Computed values

Crystal & Case & Theory & Remark & Result \\
\hline
CCHCHC(C)CCHO(a) → CCHCHC(C)C(a) + HCO(a) on the ruthenium (0001) surface & - & rev-vdW-DF2 & not checked against measurements & ΔE$_{rxn}$ (species adsorbed separately) 0.17 eV \\
formation of Mo(NH)* and CO* from Mo(NH)(CO)* on the Mo/N-terminated (001) facet of β-phase Mo$_{2}$N & - & r²SCAN+rVV10//rev-vdW-DF2 & this method puts whole depositions too far uphill; the program warned about an electronic state & ΔE$_{rxn}$ (species adsorbed separately) 0.68 eV \\
reaction Ti(CH3CH(CH3)O)3(CH3C(CH3)O)* → Ti(CH3CH(CH3)O)3* + CH3C(CH3)O* on Si-terminated C49-TiSi2(021) (axes a < c < b) & - & rev-vdW-DF2 & this method puts whole depositions too far uphill; the surface itself rearranges & ΔE$_{rxn}$ (species adsorbed separately) 0.15 eV \\
the reaction Ni(tmeda)Cl2* + SiCl3* → Ni(tmeda)Cl* + SiCl4* on Ni-terminated δ-Ni2Si(100) (axes b < a < c) & tmeda: tetramethylethylenediamine & r²SCAN+rVV10//rev-vdW-DF2 & this method puts whole depositions too far uphill & ΔE$_{rxn}$ (species adsorbed separately) -0.26 eV \\
MoSi$_{2}$(10$\bar{1}$1) surface reaction SiI$_{3}$N(CH$_{3}$)$_{2}$* → SiI$_{2}$N(CH$_{3}$)$_{2}$* + I* (hexagonal crystal structure, Si-terminated slab) & - & rev-vdW-DF2 & not checked against measurements; the surface itself rearranges & ΔE$_{rxn}$ (species adsorbed separately) -1.63 eV \\
fragmentation of the adsorbed aluminum amidinate Al(Me-amd)(CH$_{3}$) into Al(Me-amd)* + CH$_{3}$* on Al$_{3}$Sc(111) terminated by a layer of aluminum and scandium atoms & Me-amd: N,N'-dimethylacetamidinate & r²SCAN+rVV10//rev-vdW-DF2 & this method puts whole depositions too far uphill & ΔE$_{rxn}$ (species adsorbed separately) 0.25 eV \\
reaction AlCpI2* → AlI2* + (Cp)* on Al-terminated Al3Ta(110) & - & r²SCAN+rVV10//rev-vdW-DF2 & this method puts whole depositions too far uphill & ΔE$_{rxn}$ (species adsorbed separately) 0.33 eV \\
splitting of chemisorbed Co(CH$_{2}$CHCH) into a cobalt adatom and adsorbed CH$_{2}$CHCH on CoSi(100) with a mixed cobalt/silicon termination & - & RPBE//rev-vdW-DF2 & this method puts whole depositions too far uphill & ΔE$_{rxn}$ (species adsorbed separately) 0.54 eV \\
the reaction CN* → C* + N* on Rh(111) precovered with 6.0 N per nm² & 1.01 nm² cell & RPBE//rev-vdW-DF2 & not checked against measurements; the layer rearranges into a lower form than its reference; the layer has a lower arrangement that the search missed & ΔE$_{rxn}$ (species adsorbed separately) 0.84 eV \\
the reaction Al(N(CH3)2)(Me-amd)* → Al(Me-amd)* + N(CH3)2* on Al-terminated RuAl(100) & Me-amd: N,N'-dimethylacetamidinate & rev-vdW-DF2 & this method puts whole depositions too far uphill & ΔE$_{rxn}$ (species adsorbed separately) 0.38 eV \\
methylated a-SiO$_{2}$ slab modeling SiOCH, bearing 2.8 Si-CH$_{3}$ groups and 1.4 OH groups per nm² & reaction O-[C3H9Si]* + Ru(EtCp)(NC4H4) → O-Ru(NC4H4)* + [C3H9Si]EtCp (Ru(EtCp)(NC4H4) = (ethylcyclopentadienyl)(pyrrolyl)ruthenium) at a full inhibitor layer of (dimethylamino)trimethylsilane (bound by SiMe3(NMe2) + H* → SiC3H9* + C2H7N; 0.7 per nm²), 1.45 nm² cell & rev-vdW-DF2//r²SCAN+rVV10 & not checked against measurements; one patch of a glass that a learned potential made; the slab may have a lower form & ΔE$_{rxn}$ (separated reactants → adsorbed products) 2.22 eV; ΔE$_{r}$ for non-interacting reactants going to non-interacting products 3.50 eV \\
Si(100)-(2×1):H with one H per dimer atom & reaction Si-H* + HfCp2Me2 → Si-Me* + HfH(C5H5)2Me (HfCp2Me2 = bis(cyclopentadienyl)dimethylhafnium), 1.18 nm² cell & HSE06-D3(BJ)//r²SCAN+rVV10 & not checked against measurements & ΔE$_{rxn}$ (separated reactants → adsorbed products) -0.86 eV; ΔE$_{r}$ for non-interacting reactants going to non-interacting products -0.23 eV; gaseous product desorption energy 0.63 eV \\
hydrogen loss from adsorbed CH$_{3}$NH (CH$_{3}$NH* → CH$_{2}$NH* + H*) on the Ni/Si-terminated NiSi(010) slab with bulk axes b < a < c & - & rev-vdW-DF2 & not checked against measurements & ΔE$_{rxn}$ (species adsorbed separately) -0.31 eV \\
bare Mo(110) & reaction SiMe2(C2H4CF3)(NMe2) → SiMe2(C2H4CF3)* + NMe2* (SiMe2(C2H4CF3)(NMe2) = (dimethylamino)dimethyl(3,3,3-trifluoropropyl)silane), 1.12 nm² cell & RPBE//r²SCAN+rVV10 & not checked against measurements & ΔE$_{rxn}$ (separated reactants → adsorbed products) -0.22 eV \\
elementary step CH$_{3}$NCH* → CH$_{3}$NC* + H* on the Ru/Si-terminated (110) surface of RuSi in the CsCl structure type & - & RPBE//rev-vdW-DF2 & not checked against measurements & ΔE$_{rxn}$ (species adsorbed separately) -0.08 eV \\
NH$_{2}$/NH-terminated amorphous Si$_{3}$N$_{4}$ (4.3 NH$_{2}$/nm², 4.3 NH/nm²) & reaction N-H* + Ru(EtCp)2 → N-Ru(EtCp)* + EtCpH (Ru(EtCp)2 = bis(ethylcyclopentadienyl)ruthenium) at a full inhibitor layer of acetic acid (bound by AcOH + NH2* → C2H3O2* + NH3; 4.3 per nm²), less one molecule per cell,, 1.16 nm² cell & ωB97M-V//r²SCAN+rVV10 & not checked against measurements; its edge-sharing tetrahedra may be unusually reactive; one patch of a glass that a learned potential made; the slab has a lower form & ΔE$_{rxn}$ (separated reactants → adsorbed products) 1.36 eV \\
amorphous Ta$_{2}$O$_{5}$ surface bearing 4.7 OH groups per nm² & reaction [C4H9O3P]H* + MoCl5 → [C4H9O3P]MoCl4* + HCl at a full inhibitor layer of butylphosphonic acid (bound by BuPO3H2 + OH* → PC4H10O3* + H2O; 4.7 per nm²), 1.27 nm² cell & rev-vdW-DF2//r²SCAN+rVV10 & not checked against measurements; one patch of a glass that a learned potential made; the slab has a lower form & ΔE$_{r}$ for non-interacting reactants going to non-interacting products 1.44 eV \\
decomposition of adsorbed Ta(NH)Cl to adsorbed TaNCl and adsorbed H on the nitrogen-terminated (10$\bar{1}$1) face of ε-TaN & - & r²SCAN+rVV10//rev-vdW-DF2 & this method puts whole depositions too far uphill & ΔE$_{rxn}$ (species adsorbed separately) -0.70 eV \\
reaction cyclo[CH(Si)CHCHCHCH]* → (Cp)* + Si* on Si-terminated MnP-type RhSi(011) (axes b < a < c) & - & rev-vdW-DF2 & not checked against measurements & ΔE$_{rxn}$ (species adsorbed separately) -0.04 eV \\
amorphous AlN & reaction Al-N + H2 → Al-H + H-N of one molecule with one Al-N bond, at one 1.97 Å bond picked as typical, with the attacked Al bonded to 4 N, and the leaving N to 4 Al at angles of 89°, 107° and 112° to the bond & r²SCAN+rVV10 & this method missed its lab check on reaction energies; a learned potential made the glass; other bonds change too; the search is unsure in glasses with a metal & reaction energy relative to the gas-phase molecule and the pristine glass (negative = exothermic) 0.93 eV \\
dissociation of adsorbed AlH$_{3}$ into adsorbed AlH$_{2}$ and H on the Al/Rh-terminated RhAl(110) surface & - & rev-vdW-DF2 & this method puts whole depositions too far uphill & ΔE$_{rxn}$ (species adsorbed separately) -0.12 eV \\
surface reaction Ir(CH$_{2}$CHCH$_{2}$)$_{3}$(ads) + O(ads) → Ir(CH$_{2}$CHCH$_{2}$)$_{2}$(CH$_{2}$CCH$_{2}$)(ads) + OH(ads) on Ir(111) & - & RPBE//rev-vdW-DF2 & this method puts whole depositions too far uphill & ΔE$_{rxn}$ (species adsorbed separately) -1.53 eV \\
elementary step *Al(CH$_{3}$CH(CH$_{2}$)CH$_{3}$)(Me-amd) → *Al(CH$_{3}$CH(CH$_{2}$)CH$_{3}$) + *Me-amd on the Al/Co termination of CoAl(110) & Me-amd: N,N'-dimethylacetamidinate & r²SCAN+rVV10//rev-vdW-DF2 & this method puts whole depositions too far uphill; the slab's lower magnetic state isn't used & ΔE$_{rxn}$ (species adsorbed separately) -0.24 eV \\
the reaction OH* → H* + O* on Si-terminated IrSi(011) (axes b < a < c) & - & RPBE//rev-vdW-DF2 & not checked against measurements & ΔE$_{rxn}$ (species adsorbed separately) 1.20 eV \\